DFT results

Calculations on Ti<sub>3</sub>MgC<sub>2</sub> (P6<sub>3</sub>/mmc, hexagonal) with DFT (r2SCAN) yield a shear modulus of 63.1 GPa and a Young's modulus of 162 GPa.
Calculations on AlPON<sub>2</sub> (11-1) (C2/c, monoclinic) with DFT (r2SCAN) yield a surface energy σ of 1.64 J/m².
With PET-OMat, harmonic, on a structure that the potential relaxed and DFT didn't, we obtain for Ti2CuSn (I4/mmm) a lowest zone-center optical phonon frequency (MLIP, imaginary shown as negative) of 127 cm^-1, a maximum phonon frequency at Γ from a machine-learned interatomic potential (no NAC) of 267 cm^-1, a minimum phonon frequency over cell-doubling q-points with a machine-learned interatomic potential (negative values denote imaginary frequencies) of 77 cm^-1, a most negative phonon frequency (MLIP, 0 if no imaginary modes) of 0 cm^-1, an upper limit of the phonon spectrum predicted by an ML potential of 286 cm^-1 and a mean phonon frequency ⟨ω⟩ (MLIP) of 163 cm^-1.
Calculations on the (110) facet of cyclododecasulfur (sulfur) with r2SCAN+D4 yield a surface energy σ of 0.11 J/m².
With DFT (r2SCAN), we obtain for Hf<sub>2</sub>Se<sub>3</sub> (Cc, monoclinic) a density of 8.73 g/cc, an energy relative to competing phases of 18 meV/atom, a cohesive energy of the solid of 5.51 eV per atom and a D(E<sub>F</sub>) of 0.44 per eV per atom.
With r2SCAN+rVV10, we obtain for Sn<sub>2</sub>ZnSiO<sub>5</sub> (P2<sub>1</sub>/c, monoclinic) a formation enthalpy of -1.95 eV per atom.
With hybrid DFT (HSE06), we obtain for V3O4 (I41/amd) a formation enthalpy of -2.69 eV per atom.
With r2SCAN+rVV10, we obtain for NiHfTe4 (P-3m1) a density of 7.81 g/cc, an energy relative to competing phases of 8 meV/atom, a cohesive energy of the solid of 4.21 eV per atom and a D(E<sub>F</sub>) of 0.37 per eV per atom.
With DFT (r2SCAN), we obtain for hexagonal AuCrS2 (No. 194) a total magnetic moment per atom of 0.00 μB per atom.
With r2SCAN+rVV10, we obtain for MgBaS<sub>2</sub> (Pnma, orthorhombic) a formation enthalpy of -2.05 eV per atom.
Calculations on the (211) facet of nitrogen dioxide (NO<sub>2</sub>) (Pnma, orthorhombic) with r2SCAN+rVV10 (remark: perhaps lowered by a distortion) yield a surface energy σ of 0.18 J/m².
With r2SCAN+U, we obtain for Cu<sub>3</sub>SrO<sub>4</sub> (Cmmm, orthorhombic) an energy gain ΔE of the spin-spiral (SS) state vs. the lowest collinear state of 0.2 meV per magnetic atom.
Calculations on Al<sub>2</sub>MgSe<sub>4</sub> (P2, monoclinic) with r2SCAN+rVV10 yield a formation enthalpy of -1.04 eV per atom.
With r2SCAN+rVV10, we obtain for HfSr<sub>2</sub>S<sub>4</sub> (101) (I-42d, tetragonal) (remark: perhaps lowered by a distortion) a surface energy σ of 0.49 J/m².
Calculations on Bi4As2Te3 (P-3m1) with r2SCAN+D4 (remark: without spin-orbit coupling) yield a theoretical bandgap of 0.00 eV.
Calculations on Au<sub>4</sub>PCl (Cmcm, orthorhombic) with r2SCAN+rVV10 yield a theoretical bandgap of 0.00 eV.
Calculations on V<sub>2</sub>Ti<sub>2</sub>NiN<sub>3</sub> (P3, trigonal) with DFT (r2SCAN) yield a volume per atom of 10.0 Å^3/atom.
Calculations on BiZn<sub>2</sub>Au (P2<sub>1</sub>/m, monoclinic) (no spin) with r2SCAN+rVV10 yield a volume per atom of 20.6 Å^3/atom.
Calculations on Ir<sub>5</sub>Ta<sub>2</sub>Si (Cmc2<sub>1</sub>, orthorhombic) with DFT (r2SCAN) yield a volume per atom of 14.9 Å^3/atom.
With DFT (r2SCAN), we obtain for PtYB (P2<sub>1</sub>3, cubic) a volume per atom of 16.6 Å^3/atom.
Calculations on Tc<sub>2</sub>MnCaO<sub>6</sub> (P4<sub>2</sub>/nmc, tetragonal) with r2SCAN+U yield a total magnetic moment per atom of 0.00 μB per atom.
Calculations on LuCoB<sub>2</sub>O<sub>6</sub> (R-3, rhombohedral) with r2SCAN+U yield a density of 6.16 g/cc.
With DFT (r2SCAN), we obtain for AlSc<sub>2</sub>La<sub>3</sub>O<sub>9</sub> (P-1, triclinic) a total magnetic moment per atom of 0.00 μB per atom.
Calculations on Nb<sub>2</sub>ZrO<sub>5</sub> (P2<sub>1</sub>/c, monoclinic) with DFT (r2SCAN) yield a theoretical bandgap of 0.00 eV.